Calculated properties

formula & space group & method & result \\
\hline
La3Fe2Cr2CmO12 & Pmm2 & r2SCAN+U & m_e* along a 25 m_e; electron effective mass along b 25 m_e; electron effective mass m_e* along the c direction 26 m_e \\
La3PdAg3 & #44 & r²SCAN & ⟨V_Bader⟩(La) 25.5 Å3; ⟨V_Bader⟩(Pd) 24.9 Å3; ⟨V_Bader⟩(Ag) 28.6 Å3 \\
Ca4Sb2S & #139 & r2SCAN+rVV10 shifted to the HSE06 gap & computed onset–gap separation (E_onset − E_gap) 0.58 eV; direct optical absorption onset E_onset at 10 μm⁻¹ 2.36 eV; direct absorption coefficient at 589 nm 2.5 per μm; limiting efficiency of a 0.5-micrometre-thick solar cell based on the direct absorption spectrum 14.9 % \\
BaCa5As4 & #12 & r2SCAN+rVV10 & single-crystal elastic constant C46 -2.8 GPa \\
La4Cu3Sb8 & #115 & r2SCAN+rVV10 & avg. Im ε_inter for λ from 800 to 2500 nm 17 \\
C18H12CoN2S2 & #14 & r2SCAN+rVV10 & conduction-band density-of-states effective mass 14 m_e; effective density of states in the conduction band at room temperature 1.4e+21 cm⁻³; gap to the next-higher conduction band in the same spin channel 0.00 eV; hole mass 2.7 m_e; valence band DOS mass 4.8 m_e; effective density of states in the valence band at room temperature 2.6e+20 cm⁻³ \\
MgTaRu2 & #225 & r²SCAN & imaginary dielectric function ε_2 (interband only) at 3 eV 24; imaginary dielectric function ε_2 (interband only) at 5 eV 11 \\
NiRhIrPd & #99 & r2SCAN + SOC & magnetic anisotropy energy density 1.15 MJ/m³; magnetocrystalline anisotropy energy 0.38 meV per magnetic atom \\